First-principles data

compound  space group  method  shear modulus [GPa]  Young's modulus [GPa]
gamma-GaSe  -  r²SCAN+rVV10  20  50
CaCoAsH  P4/nmm, tetragonal  r²SCAN  50  121
Ba3MgSi2O8  P-3  r²SCAN  55  140
MnP-type PdGe  Pnma  r²SCAN  53  141
Nb2MoCr  Immm, orthorhombic  r²SCAN  68  177
WMo31O48  R3, rhombohedral  r²SCAN+U  58  159
Li3FeCr2O6  C2/m  r²SCAN+U  84  209
Sr2Pt7Al12  P-6, hexagonal  r²SCAN  48  129
Ce2Ni5C3  P4/mbm, tetragonal  r²SCAN  55  146
HgV2O6  Pbcn, orthorhombic  r²SCAN+rVV10  41  111
Mn4Fe3Ga2  P-1, triclinic  r²SCAN  44  116
AgAuCl4  C2/c, monoclinic  r²SCAN+D4  6  17
Y2CoSi2  C2/m  r²SCAN  70  169
Gd2Sb  I4/mmm, tetragonal  r²SCAN+rVV10  27  70
Eu2ZnSn3  P63/mmc, hexagonal  r²SCAN  28  70
Ca3Mn2O7  Cmc21, orthorhombic  r²SCAN  86  221
Ba5Ge2N6  P212121, orthorhombic  r²SCAN  23  62
SrYNi2P2  P63/mmc, hexagonal  r²SCAN  56  142
Cu2ZnSnSe4  I-42m, tetragonal  r²SCAN+rVV10  26  70
Hf5Tl2C3  R-3m, rhombohedral  r²SCAN  103  251
TaMo6  I4/mmm  r²SCAN  125  323
Cu8Al  I4/mmm  r²SCAN  56  149
Pb16RhTi15O48  I4mm  r²SCAN  46  115
Na6Ge2Se7  C2/c, monoclinic  r²SCAN+rVV10  12  31